| formula | space group | theory | mass density [g/cm3] | E$_{compound}$ − E$_{competing}$ phases [meV per atom] | E$_{coh}$ [eV per atom] | DOS(E$_F$) [per eV per atom] |
|---|---|---|---|---|---|---|
| LaCuI | P-3m1 | r2SCAN+rVV10 | 5.98 | 33 | 4.17 | 0.54 |